DFT results

With HSE06@PBE, we obtain for Mo₃WS₆Se₂ (#187) (remark: doubtful: the k-points may have missed a band edge, or a crossing of bands) a theoretical electronic band gap of 1.24 eV.